Calculated properties

With r2SCAN+rVV10, we obtain for the band of the O-H stretch of weakly hydrogen-bonded OH bonded to Si (the higher in wavenumber of 2 such; 2 modes per cell) at the reacting site before the step O-HfCl3* + N2H4 → O-HfCl2(NHNH2)* + HCl (earlier: HfCl4 binds at O-H and loses Cl as HCl) on OH-terminated α-cristobalite SiO2(101) with 4.9 single Si-OH groups per nm² (slab model with a cell area of 1.6 nm²) (remark: such values missed their lab check in r2SCAN+rVV10) a minimum harmonic wavenumber among the band's modes of 3776 cm-1 and a highest harmonic normal-mode frequency within the band of 3783 cm-1.

With r2SCAN+rVV10, we obtain for the band of the torsion of NH2 bonded to Ga (mixed with the Ga-N stretch of NH2 bonded to Ga; the 2nd highest in wavenumber of 4 such; 2 modes per cell) on GaN(0001) covered by 3/4 ML NH2 + 1/4 ML NH3 at Ga atop sites (slab model with a cell area of 1.0 nm²) (remark: the slab has an unscreened polarization field) a minimum harmonic wavenumber among the band's modes of 525 cm-1 and a highest harmonic normal-mode frequency within the band of 529 cm-1.

Calculations on the band of the bend of OH bonded to three Zn (the higher in wavenumber of 2 such; 4 modes per cell) on OH-covered wurtzite ZnO(10-10) with 3.0 terminal OH nm⁻², 3.0 bridging OH nm⁻² and 3.0 H2O nm⁻² (slab model with a cell area of 1.3 nm²) with r2SCAN+rVV10 (remark: such values missed their lab check in r2SCAN+rVV10) yield a minimum harmonic wavenumber among the band's modes of 1076 cm-1 and a highest harmonic normal-mode frequency within the band of 1087 cm-1.

With r2SCAN+rVV10, we obtain for the band of the symmetric Ru-O stretch of O bonded to three Ru (mixed with the motion of the slab's own bonds; 4 modes per cell) on Ru(0001), with a quarter layer of O in hcp hollows (2×2) (slab model with a cell area of 1.0 nm²) (remark: such values missed their lab check in r2SCAN+rVV10) a minimum harmonic wavenumber among the band's modes of 520 cm-1 and a highest harmonic normal-mode frequency within the band of 539 cm-1.

With r2SCAN+rVV10, we obtain for the band of the rock of CH3 bonded to Si (mixed with the antisymmetric Si-C stretch of CH3 bonded to Si; the 3rd highest in wavenumber of 3 such; 2 modes per cell) at the reacting site after the step O-H* + SiMe3(NMe2) → O-SiMe3* + HNMe2 on hydroxylated monoclinic ZrO2(-111) (bridging OH density 4.5 nm⁻²) (slab model with a cell area of 1.3 nm²) (remark: such values missed their lab check in r2SCAN+rVV10; the product may have lower forms) a minimum harmonic wavenumber among the band's modes of 668 cm-1 and a highest harmonic normal-mode frequency within the band of 687 cm-1.

Calculations on the band of the Si-H stretch of SiH bonded to three Si (3 modes per cell) at the reacting site after the step AsH3(g) → AsH2* + H* (at two bonded surface atoms (bare Si and bare Si)) on otherwise H-covered Si(110) (1.3 nm² cell) with r2SCAN+rVV10 (remark: the product may have lower forms) yield a minimum harmonic wavenumber among the band's modes of 2140 cm-1 and a highest harmonic normal-mode frequency within the band of 2173 cm-1.

With r2SCAN+rVV10, we obtain for the band of the scissor of NH2 bonded to Si (2 modes per cell) at the reacting site before the step N-H* + SiMe2(NMe2)2 → N-SiMe(NMe2)2* + CH4 on (0001) face of beta-Si3N4 carrying 6.0 NH2 sites and 6.0 NH sites per nm² (slab model with a cell area of 1.5 nm²) (remark: such values missed their lab check in r2SCAN+rVV10) a minimum harmonic wavenumber among the band's modes of 1525 cm-1 and a highest harmonic normal-mode frequency within the band of 1530 cm-1.

Calculations on the band of the antisymmetric deformation of CH3 bonded to Si (mixed with the antisymmetric deformation of CH3 bonded to N; 6 modes per cell) at the reacting site after the step SiMe3(NMe2) → SiMe3* + NMe2* on clean α-Al2O3(0001) surface (slab model with a cell area of 1.4 nm²) with r2SCAN+rVV10 (remark: such values missed their lab check in r2SCAN+rVV10; the product may have lower forms) yield a minimum harmonic wavenumber among the band's modes of 1416 cm-1, a highest harmonic normal-mode frequency within the band of 1474 cm-1, a ν̃_harm (E ⊥ surface) of 1465 cm-1 and an ω_harm (E ∥ surface) of 1433 cm-1.

With r2SCAN+rVV10, we obtain for the band of the antisymmetric deformation of CH3 bonded to N (mixed with the antisymmetric deformation of CH3 bonded to C; scissor of CH2 bonded to C and N; 7 modes per cell) at the reacting site after the step N-H* + Hf(NEtMe)4 → N-Hf(NEtMe)3* + HNEtMe on (NH2 + H)/AlN(10-10) at full coverage (one NH2 atop each surface Al, one H atop each surface N) (slab model with a cell area of 0.9 nm²) (remark: noisy force constants; the product may have lower forms) a minimum harmonic wavenumber among the band's modes of 1455 cm-1 and a highest harmonic normal-mode frequency within the band of 1501 cm-1.

With r2SCAN+rVV10, we obtain for the band of the antisymmetric Pt-O stretch of O bonded to three Pt (8 modes per cell) on Pt(111), with a quarter layer of O in fcc hollows (2×2) (slab model with a cell area of 1.1 nm²) (remark: such values missed their lab check in r2SCAN+rVV10) a minimum harmonic wavenumber among the band's modes of 427 cm-1 and a highest harmonic normal-mode frequency within the band of 436 cm-1.

With r2SCAN+rVV10, we obtain for the band of the antisymmetric C-H stretch of CH3 bonded to N (the lower in wavenumber of 2 such; 9 modes per cell) at the reacting site after the step Ge-H* + Hf(NMe2)4 → Ge-Hf(NMe2)3* + HNMe2 on Ge(100)-(2×1):H with one H bonded to each Ge of every dimer (slab model with a cell area of 1.3 nm²) (remark: the product may have lower forms) a minimum harmonic wavenumber among the band's modes of 2976 cm-1 and a highest harmonic normal-mode frequency within the band of 3012 cm-1.

With r2SCAN+rVV10, we obtain for the band of the antisymmetric deformation of CH3 bonded to Si (6 modes per cell) at the reacting site after the step SiMe3(NMe2) → SiMe3* + NMe2* on clean (-111) surface of HfO2 in the monoclinic phase (slab model with a cell area of 1.3 nm²) (remark: such values missed their lab check in r2SCAN+rVV10; the product may have lower forms) a minimum harmonic wavenumber among the band's modes of 1426 cm-1, a highest harmonic normal-mode frequency within the band of 1452 cm-1, a ν̃_harm (E ⊥ surface) of 1447 cm-1 and an ω_harm (E ∥ surface) of 1435 cm-1.